Calculated properties

At the transition-state theory on rev-vdW-DF2//r²SCAN+rVV10 level, the reaction [C4H9S]* + ZrCl4 → Cl* + [C4H9S]ZrCl3* at a full inhibitor layer of butanethiol (bound by BuSH → C4H9S* + ½ H2; 5.6 per nm²), less one molecule per cell, on clean TiN (100) facet (A = 1.78 nm², P = 10 Pa) (remark: not checked against measurements; from a constrained structure, not a true saddle; in the adsorbed product the ligand only bridges to the surface; its electronic state is in doubt; other bonds change too; the reference layer relaxed to a lower form; with estimated vibrations) shows a log10 of the site-normalized net reaction rate in s⁻¹ at 150 °C, with competing channels neglected of -12.8, a log10 of the site-normalized net reaction rate in s⁻¹ at 250 °C, with competing channels neglected of -10.6 and a log10 of the site-normalized net reaction rate in s⁻¹ at 350 °C, with competing channels neglected of -9.1.
According to transition-state theory on optB88-vdW//r²SCAN+rVV10, the reaction [C2F3O2]* + Ru(tmm)(CO)3 → [C2F3O2]Ru(tmm)(CO)2* + CO (Ru(tmm)(CO)3 = tricarbonyl(trimethylenemethane)ruthenium) at a full inhibitor layer of CF3COOH (bound by CF3COOH → C2O2F3* + ½ H2; 6.3 per nm²) on bare Ru(0001) slab (A = 1.57 nm², P = 10 Pa) (remark: not checked against measurements; a higher saddle may lie on the way; a spectator ligand has slipped on or left its metal; with estimated vibrations) has a log10 of the site-normalized net reaction rate in s⁻¹ at 150 °C, with competing channels neglected of -31.7, a log10 of the site-normalized net reaction rate in s⁻¹ at 250 °C, with competing channels neglected of -25.9 and a log10 of the site-normalized net reaction rate in s⁻¹ at 350 °C, with competing channels neglected of -21.9.
According to transition-state theory on optB88-vdW//r²SCAN+rVV10, the reaction OH* + PhPO3H2 → C6H6O3P* + H2O (PhPO3H2 = phenylphosphonic acid) on a-HfO2 (6.7 OH/nm²) (A = 1.19 nm², P = 10 Pa) (remark: r2SCAN+rVV10 missed its lab check on sticking probabilities; no saddle was found; one patch of a glass that a learned potential made; other bonds change too; with estimated vibrations) has a log10 of the site-normalized net reaction rate in s⁻¹ at 150 °C, with competing channels neglected of 4.3, a log10 of the site-normalized net reaction rate in s⁻¹ at 250 °C, with competing channels neglected of 3.4, a log10 of the site-normalized net reaction rate in s⁻¹ at 350 °C, with competing channels neglected of 2.3 and a log10 of the site-normalized net reaction rate in s⁻¹ at 450 °C, with competing channels neglected of 2.2.
According to transition-state theory on optB88-vdW//r²SCAN+rVV10, the reaction Mo(NtBu)2(NMe2)2 → Mo(NtBu)(NMe2)2* + NtBu* (Mo(NtBu)2(NMe2)2 = bis(tert-butylimido)bis(dimethylamido)molybdenum) at a full inhibitor layer of 3-hexyne (bound by hexyne → C6H9* + ½ H2; 3.4 per nm²) on bare W(110) (1.48 nm² cell, gas at 10 Pa) (remark: not checked against measurements; from a constrained structure, not a true saddle; its electronic state is in doubt; the final products' energy is unknown; with estimated vibrations) has a log10 of the site-normalized net reaction rate in s⁻¹ at 150 °C, with competing channels neglected of -82.7, a log10 of the site-normalized net reaction rate in s⁻¹ at 250 °C, with competing channels neglected of -68.2 and a log10 of the site-normalized net reaction rate in s⁻¹ at 350 °C, with competing channels neglected of -58.3.
According to transition-state theory on HSE06-D3(BJ)//r²SCAN+rVV10, the reaction C5H7O2* + H* → Hacac at a full inhibitor layer of acetylacetone (enol) (bound by Hacac + OH* → C5H7O2* + H2O; 3.1 per nm²) on a-Ta2O5 (4.7 OH/nm²) (cell footprint 1.27 nm²) (remark: r2SCAN+rVV10 missed its lab check on layers' densities and losses; a higher saddle may lie on the way; one patch of a glass that a learned potential made; other bonds change too; the loss may only thin the layer; the slab has a lower form) has a log10 of the site-normalized net reaction rate in s⁻¹ at 150 °C, with competing channels neglected of 0.2, a log10 of the site-normalized net reaction rate in s⁻¹ at 250 °C, with competing channels neglected of 2.7, a log10 of the site-normalized net reaction rate in s⁻¹ at 350 °C, with competing channels neglected of 4.5 and a log10 of the site-normalized net reaction rate in s⁻¹ at 450 °C, with competing channels neglected of 5.8.
According to transition-state theory on HSE06-D3(BJ)//r²SCAN+rVV10, the reaction C8H11O2Si* + H* → C6H6 + C2H6O2Si* at a full inhibitor layer of trimethoxy(phenyl)silane (bound by SiPh(OMe)3 + H* → SiC8H11O2* + CH4O; 2.1 per nm²) on a-SiO2 (4.1 OH/nm²) (cell footprint 1.45 nm²) (remark: r2SCAN+rVV10 missed its lab check on layers' densities and losses; one patch of a glass that a learned potential made; the slab has a lower form) has a log10 of the site-normalized net reaction rate in s⁻¹ at 150 °C, with competing channels neglected of -10.4, a log10 of the site-normalized net reaction rate in s⁻¹ at 250 °C, with competing channels neglected of -6.0, a log10 of the site-normalized net reaction rate in s⁻¹ at 350 °C, with competing channels neglected of -3.1 and a log10 of the site-normalized net reaction rate in s⁻¹ at 450 °C, with competing channels neglected of -0.9.
At the transition-state theory on optB88-vdW//r²SCAN+rVV10 level, the reaction MoO2Cl2 → MoOCl2* + O* at a full inhibitor layer of pyridine (bound by pyridine → C5H4N* + H*; 3.8 per nm²) on bare TiSi2 (C54) (001) (A = 1.57 nm², P = 10 Pa) (remark: not checked against measurements; a lower path may exist; from a constrained structure, not a true saddle; the adsorbed precursor is ionized, so this holds only at about one per cell; the product can fall back, so it assumes a further step that takes 1 s; the rate leaves out the wait in a deeper state, so may be far too fast; the slab has a lower form; the top may be a constrained point on the way into the layer; with estimated vibrations) shows a log10 of the site-normalized net reaction rate in s⁻¹ at 250 °C, with competing channels neglected of 3.9, a log10 of the site-normalized net reaction rate in s⁻¹ at 400 °C, with competing channels neglected of 0.2 and a log10 of the site-normalized net reaction rate in s⁻¹ at 550 °C, with competing channels neglected of -2.4.
According to transition-state theory on r²SCAN+rVV10, the reaction Hf(OtBu)4 → C16H35HfO4* + H* (by C-H scission; Hf(OtBu)4 = tetrakis(tert-butoxo)hafnium) at a full inhibitor layer of ethanol (bound by EtOH → C2H5O* + ½ H2; 4.7 per nm²) on bare Cu(111) slab (A = 1.48 nm², P = 10 Pa) (remark: not checked against measurements; an unconfirmed saddle; assumes that the H is carried off; the inhibitors move aside, over an unknown barrier; with estimated vibrations) has a log10 of the site-normalized net reaction rate in s⁻¹ at 150 °C, with competing channels neglected of -13.3, a log10 of the site-normalized net reaction rate in s⁻¹ at 250 °C, with competing channels neglected of -11.9 and a log10 of the site-normalized net reaction rate in s⁻¹ at 350 °C, with competing channels neglected of -10.8.
According to transition-state theory on ωB97M-V//r²SCAN+rVV10, the reaction O-H* + MoO2Cl2 → O-MoO2Cl* + HCl at a full inhibitor layer of butanal (bound by butanal + H* → C4H9O*; 3.0 per nm²) on monoclinic ZrO2(-111), hydroxylated (4.5 bridging OH per nm²) (A = 1.33 nm², P = 10 Pa) (remark: not checked against measurements; a lower path may exist; from a constrained structure, not a true saddle; other bonds change too; the top may be a constrained point on the way into the layer; with estimated vibrations) has a log10 of the site-normalized net reaction rate in s⁻¹ at 250 °C, with competing channels neglected of 1.7, a log10 of the site-normalized net reaction rate in s⁻¹ at 400 °C, with competing channels neglected of 1.0 and a log10 of the site-normalized net reaction rate in s⁻¹ at 550 °C, with competing channels neglected of 0.6.
According to transition-state theory on ωB97M-V//r²SCAN+rVV10, the reaction O-H* + HfCl4 → O-HfCl3* + HCl at a full inhibitor layer of pyridine (bound by pyridine + H* → C5H6N*; 1.4 per nm²) on a-TiO2 (4.1 OH/nm²) (A = 1.46 nm², P = 10 Pa) (remark: not checked against measurements; from a constrained structure, not a true saddle; includes a rearrangement of the surface; one patch of a glass that a learned potential made; the reference layer relaxed to a lower form; with estimated vibrations) has a log10 of the site-normalized net reaction rate in s⁻¹ at 150 °C, with competing channels neglected of 0.4, a log10 of the site-normalized net reaction rate in s⁻¹ at 250 °C, with competing channels neglected of 3.3 and a log10 of the site-normalized net reaction rate in s⁻¹ at 350 °C, with competing channels neglected of 4.0.
At the transition-state theory on optB88-vdW//r²SCAN+rVV10 level, the reaction [C6H5N]H* + Hf(NMe2)4 → [C6H5N]Hf(NMe2)3* + HNMe2 (Hf(NMe2)4 = tetrakis(dimethylamido)hafnium) at a full inhibitor layer of aniline (bound by aniline → C6H6N* + ½ H2; 2.0 per nm²), less one molecule per cell, on bare Co(0001) (1.47 nm² cell, gas at 10 Pa) (remark: not checked against measurements; with estimated vibrations) shows a log10 of the site-normalized net reaction rate in s⁻¹ at 150 °C, with competing channels neglected of 2.7, a log10 of the site-normalized net reaction rate in s⁻¹ at 250 °C, with competing channels neglected of 1.3 and a log10 of the site-normalized net reaction rate in s⁻¹ at 350 °C, with competing channels neglected of 0.2.
At the transition-state theory on rev-vdW-DF2//r²SCAN+rVV10 level, the reaction Si-H* + Ru(PhEt)(Et-chd) → Si-Ru(PhEt)(Et-chd·H)* (Ru(PhEt)(Et-chd) = (1-ethyl-1,4-cyclohexadiene)(ethylbenzene)ruthenium) on H-terminated Si(100)-(2×1), one H per surface dimer atom (A = 1.18 nm², P = 10 Pa) (remark: this method missed its lab check on sticking probabilities; a lower path may exist; crowded by its periodic images; the product can fall back, so it assumes a further step that takes 1 s; with estimated vibrations) shows a log10 of the site-normalized net reaction rate in s⁻¹ at 150 °C, with competing channels neglected of -13.9, a log10 of the site-normalized net reaction rate in s⁻¹ at 250 °C, with competing channels neglected of -12.1, a log10 of the site-normalized net reaction rate in s⁻¹ at 350 °C, with competing channels neglected of -11.2 and a log10 of the site-normalized net reaction rate in s⁻¹ at 450 °C, with competing channels neglected of -11.8.